At the r²SCAN+rVV10 level, the (0001) surface of TlLuSe2 (space group R-3m) (ending in half a plane of Tl over Se) shows an outer atoms move out from slab middle (Tl) of -0.39 Å.

According to r2SCAN meta-GGA, the Au1 La3 S7 Si1 (10-10) surface (space group P63, no. 173) (top layer S, then S and La) has an outer atoms move out from slab middle (S) of -0.06 Å.

At the r2SCAN meta-GGA level, the In1 Na1 O8 W2 (010) surface (space group P2/c, no. 13) (top layer 4 O, then NaIn) shows an outer atoms move out from slab middle (O) of 0.02 Å.

At the r2SCAN meta-GGA level, the O7 Pb1 Zr3 (100) surface (space group P21/m, no. 11) (top layer O, then ZrO) shows an outer atoms move out from slab middle (O) of 0.28 Å.

According to r2SCAN meta-GGA, the Ag2 In1 Mg2 (20-1) surface (space group C2/c, no. 15) (top layer Mg, then Ag2In) has an outer atoms move out from slab middle (Mg) of 0.10 Å.

At the r²SCAN+rVV10 level, the C16H12CoN6S2 (201) surface (space group C2/c, no. 15) (top layer H, then S (out of C2HNS), H (out of C2HNS), C (out of CH), C2H, H (out of CHN), a half-occupied layer of H2N2, CN (out of CHN), C, H (out of CH), C, H, C2NS (out of C2HNS), Co, C2HN (out of C2HNS) and C) shows an outer atoms move out from slab middle (H) of -0.06 Å.

At the r2SCAN meta-GGA level, the (010) surface of TmNiSi2 (space group Cmcm) (ending in Si over Tm) shows an outer atoms move out from slab middle (Si) of -0.07 Å.

At the r²SCAN+rVV10 level, the C26H20N4O18Tb2 (10-1) surface (space group P-1, no. 2) (top layer H (out of CH), then 2 H (out of CH2O), O, a half-occupied layer of C2H2O2, CO (out of CH2O), C (out of CH) and C2H) shows an outer atoms move out from slab middle (H) of 0.06 Å.

At the r2SCAN meta-GGA level, the monoclinic SrNb2O6 (012) surface (top layer 2 O, then SrO2) shows an outer atoms move out from slab middle (O) of 0.04 Å.

According to r2SCAN meta-GGA, the (010) surface of Yb2(C2O4)(HPO3)2·4H2O (space group P-1) (ending in H over O, O, H, H and P) has an outer atoms move out from slab middle (H) of -0.24 Å.

At the r2SCAN meta-GGA level, the (111) surface plane of β-brass (CuZn) (top layer a half-occupied layer of Zn, then Cu) shows an outer atoms move out from slab middle (Zn) of -0.27 Å.

At the r²SCAN+rVV10 level, the As3 Cd4 K1 (0001) surface (space group R-3m, no. 166) (top layer a half-occupied layer of K, then As) shows an outer atoms move out from slab middle (K) of -0.33 Å.

At the r2SCAN meta-GGA level, the Ni1 Pt1 (112) surface (space group I41/amd, no. 141) (top layer Ni1 Pt1, then Ni1 Pt1) shows an outer atoms move out from slab middle (Ni) of -0.04 Å and an outer atoms move out from slab middle (Pt) of 0.01 Å.

At the r2SCAN meta-GGA level, the (001) surface of Pb2MoO5 (space group C2/m) (ending in O over Mo) shows an outer atoms move out from slab middle (O) of -0.28 Å.

At the r2SCAN meta-GGA level, the Au3 Y1 (010) surface (space group Pmmn, no. 59) (top layer a half-occupied layer of YAu, then Au) shows an outer atoms move out from slab middle (Y) of -0.25 Å and an outer atoms move out from slab middle (Au) of -0.15 Å.

According to r2SCAN meta-GGA, the (100) surface of Pt2ZrIn (space group Fm-3m) (ending in half a plane of Pt over ZrIn) has an outer atoms move out from slab middle (Pt) of -0.23 Å.

At the r2SCAN meta-GGA level, the As1 P2 Sb1 Zr4 (0001) surface (space group P-6m2, no. 187) (top layer a half-occupied layer of Sb, then Zr) shows an outer atoms move out from slab middle (Sb) of 0.05 Å.

At the r2SCAN meta-GGA level, the L12 TaRh3 (111) surface (top layer TaRh3, then TaRh3) shows an outer atoms move out from slab middle (Ta) of -0.16 Å and an outer atoms move out from slab middle (Rh) of -0.04 Å.

According to r²SCAN+rVV10, the Ag2 Be1 Si1 Te4 (110) surface (space group I-4, no. 82) (top layer a half-occupied layer of AgBe, then Te) has an outer atoms move out from slab middle (Ag) of -0.75 Å and an outer atoms move out from slab middle (Be) of -2.31 Å.

At the r2SCAN meta-GGA level, the Ba1 Nb2 O11 P2 (10-14) surface (space group R-3c, no. 167) (top layer O, then O, O and Nb) shows an outer atoms move out from slab middle (O) of -0.01 Å.

At the r2SCAN meta-GGA level, the In1 Pt1 Th1 (10-10) surface (space group P-62m, no. 189) (top layer Th, then Pt) shows an outer atoms move out from slab middle (Th) of -0.23 Å.

According to r2SCAN meta-GGA, the Cr2 Zr1 (101) surface (space group I41/amd, no. 141) (top layer a half-occupied layer of Cr, then Zr) has an outer atoms move out from slab middle (Cr) of -0.01 Å.

At the r²SCAN+rVV10 level, the Ag1 Ba1 Sb1 (10-11) surface (space group P63/mmc, no. 194) (top layer a half-occupied layer of Ba, then Ag) shows an outer atoms move out from slab middle (Ba) of -0.34 Å.

According to r²SCAN+rVV10, the (010) surface of Hg4Te3Se (space group Pmn21) (ending in Hg over HgTeSe) has an outer atoms move out from slab middle (Hg) of -0.78 Å.